Simulation summary

| Compound | Symmetry | Case | measured | Method | Remark | Result |
|---|---|---|---|---|---|---|
| RbICl6 | R-3m, no. 166 | - | - | HSE06 hybrid DFT | - | calculated band gap 2.5 eV |
| C8H5ClP4 | P-1 | - | - | DSH+SOC | - | calculated band gap 2.6 eV |
| HfMo3V2N6 | P3m1, no. 156 | - | - | PET-OMat-S (machine-learned potential) | - | enthalpy of formation -0.8 eV/atom |
| V4N | Pm-3m | +0.5% biaxial strain in the (110) plane | - | HSE06 hybrid DFT | - | volume per atom 11 Å³ per atom |
| Co2Pd2Cu3 | Imm2 | +2% uniaxial strain along [100], other dimensions held | - | r2SCAN meta-GGA | - | average DOS within approximately ±0.2 eV of the Fermi level 0.647 states/eV per atom; spin polarization near the Fermi level -54.65 %; highest spin moment of any atom 2.175 μB; elastic strain energy 3.770 meV/atom; stress along the uniaxial loading direction (positive for tension) 4.176 GPa |
| Sc4IrCo | P4/mmm, no. 123 | - | - | optPBE-vdW | - | volume per atom 20 Å³ per atom |
| Nb2MoRu4Ag | P4/mmm, no. 123 | - | - | MACE-MPA-0 (machine-learned potential) | doubtful: it relaxed to a cell whose proportions differ from the given one's by over 8% | enthalpy of formation 0.0 eV/atom |
| Mn2Fe3Rh2Ni3 | P4/mmm, no. 123 | - | - | GGA-PBEsol | - | lowest Γ-point phonon frequency excluding acoustic modes (imaginary reported as negative) 65.64 cm-1 |
| MgRhNiIn | F-43m, no. 216 | - | - | HSE06 hybrid DFT | - | calculated band gap 0.0 eV |
| TaW3 | Immm | -1.5% biaxial strain in the (100) plane | - | WC | - | average DOS within approximately ±0.2 eV of the Fermi level 0.372 states/eV per atom; mean Fermi velocity ⟨v_F⟩ 7.956 10⁵ m/s |
| ZrWS3Se | Pm, no. 6 | uniaxially strained by +4.5% along [001], zero transverse strain | - | rev-vdW-DF2 | - | average DOS within approximately ±0.2 eV of the Fermi level 0.625 states/eV per atom; elastic strain energy 17.37 meV/atom; stress along the uniaxial loading direction (positive for tension) 5.884 GPa |
| C4H4N8O2 | P2_1/c, no. 14 | uniaxially strained by +2.4% along [001], zero transverse strain | - | rVV10 | - | calculated band gap 2.1 eV |
| InSn | P-6m2 | - | - | GGA-PBEsol | - | enthalpy of formation 0.0 eV/atom |
| TaAlRu | Pmma | - | - | HSE06 hybrid DFT | - | enthalpy of formation -0.4 eV/atom |
| ZrW2HfC4 | C2/m, no. 12 | at the lattice parameters of ZrW2TiC4 | - | BLYP | - | average DOS within approximately ±0.2 eV of the Fermi level 0.300 states/eV per atom |
| YCuSTe | R-3m, no. 166 | - | - | r2SCAN+rVV10 | - | m_e* 0.66 m₀ |
| SNF3 | Pnma, no. 62 | - | - | vdW-DF-cx | - | m_e* 1.39 m₀ |
| Hf2OsIn | P4/mmm, no. 123 | - | - | SG4 | without LO-TO splitting | maximum zone-center phonon frequency (no LO-TO splitting) 161 cm-1 |
| CsRbLa2O4 | P-6m2 | -3% uniaxial strain along [1-100] | - | rMGGAC | - | lowest photon energy hν with α ≥ 10 μm⁻¹ 4.869 eV; reflectivity R(λ = 589 nm) 10.42 %; real part of the complex refractive index at 589 nm 1.954; extinction coefficient at 589 nm 0.000; real part of the complex refractive index at 193 nm 2.322; extinction coefficient at 193 nm 0.710 |
| C2H6Se6 | P2_1/c, no. 14 | ε_[010] = -1.5%, uniaxial | - | rev-vdW-DF2 | - | calculated band gap 0.7 eV |
| Co2RuPd | P2_1/m, no. 11 | - | - | PET-OMat-S (machine-learned potential) | - | enthalpy of formation 0.2 eV/atom |
| Ag2CdGeTe3Se | Cm, no. 8 | - | - | r2SCAN meta-GGA | - | enthalpy of formation -0.2 eV/atom |
| ZrS3 | Cmcm, no. 63 | pressure: 4.5 GPa | ZrS3 (ZrSe3 type, P21/m) at ambient pressure: smallest direct gap 2.57 eV (single crystal, E perpendicular to b, optical absorption) | r2SCAN+D3(BJ) | - | calculated minimum direct band gap 1.015 eV |
| Li2SnGeS4 | Cm | - | - | GGA-PBEsol | doubtful | orientationally averaged effective hole mass (harmonic average) 0.784 m₀ |